Simulation summary

Formula  Symmetry  System  Theory  Remark  Isotropic ¹¹B hyperfine coupling constant [MHz]  Axial part b of the boron-11 hyperfine tensor (where A∥ = a + 2b) [MHz]
BN  F-43m  interstitial nitrogen, charge +1, spin 1, about D2d symmetry, nucleus: B with 4 N at 1.54 to 1.57 Å, 3.6 Å from the atom with the most spin, mean of 8 alike  HSE06  in a test radical the isotropic part was over 25% off the all-electron value  2.79  0.73